{"formula": "P42/mnm MoO2(101) on P63/mmc Mg(0001)", "xc": "r2SCAN+rVV10", "work of separation W_sep [J m-2]": 1.68, "minimum distance across the interface d_min [Å]": 1.93}
{"formula": "orthorhombic Nb2C(011)/double perovskite Ca3WO6(001) interface", "xc": "r2SCAN+rVV10", "remark": "this method failed a lab check: work of separation", "work of separation W_sep [J m-2]": 2.16}
{"formula": "P42/mnm CrO2(110) on Fm-3m TiN(100)", "xc": "r2SCAN+rVV10", "work of separation W_sep [J m-2]": 2.99, "minimum distance across the interface d_min [Å]": 1.76, "contact potential difference [eV]": 3.19}
{"formula": "orthorhombic Ir3Si4(100)/antiferroelectric PbZrO3(011) interface", "xc": "r2SCAN+rVV10", "remark": "this method failed a lab check: work of separation", "work of separation W_sep [J m-2]": 2.27}